Computed values

PBE+D3(BJ) predicts that SnHfSe4 (P-3m1, No. 164) (-0.8% (0001) biaxial strain) (remark: doubtful: the gap is so narrow that the bands may be inverted) has a hole mass (harmonic mean over directions) of 0.267 m_e.
GGA-PBE gives ZrHfBa2O6 (Fm-3m, No. 225) (-3% (001) biaxial strain) a hole mass (harmonic mean over directions) of 1.147 m_e.
LAK gives InGa6AlN8 (Cm) (-3% uniaxial strain along [100]) a hole mass (harmonic mean over directions) of 0.622 m_e.
PBEsol+D3 gives MgCdSn2O6 (R3) (+0.5% biaxial strain in the (0001) plane) a hole mass (harmonic mean over directions) of 2.160 m_e.
r2SCAN+rVV10 predicts that SnCdS2 (R3m, No. 160) (-1.5% uniaxial strain parallel to [1-100]) has a hole mass (harmonic mean over directions) of 0.502 m_e, an energy relative to the unstrained cell of 0.736 meV/atom and a uniaxial stress, positive in tension of -0.517 GPa.
r²SCAN gives Tl2As2SnS6 (P-3) a hole mass (harmonic mean over directions) of 1.859 m_e.
GGA-PBEsol gives AlNaK2F6 (Fm-3m, No. 225) (remark: doubtful) a hole mass (harmonic mean over directions) of 3.548 m_e.
GGA-PBEsol gives ZnCa2O2Cl2 (I4/mmm, No. 139) (under 10 GPa) a hole mass (harmonic mean over directions) of 0.682 m_e.